niobium silicide NbSi<sub>2</sub> [No. 153] / DFT (r2SCAN) / density of states within about 0.4 eV of the Fermi level: 0.307 states/eV per atom
NbSi<sub>5</sub>C<sub>3</sub>Ge<sub>3</sub> [No. 156] / LAK / density of states within about 0.4 eV of the Fermi level: 0.233 states/eV per atom
tantalum molybdenum selenide TaMoSe<sub>4</sub> [No. 8], V<sub>Se</sub><sup>×</sup> defect (site 1 of 4), 36-atom simulation cell / rVV10 / density of states within about 0.4 eV of the Fermi level: 0.479 states/eV per atom
TaTiSi2 [R-3m], neutral Ta vacancy, 28-atom cell / DFT (PBE) / density of states within about 0.4 eV of the Fermi level: 0.619 states/eV per atom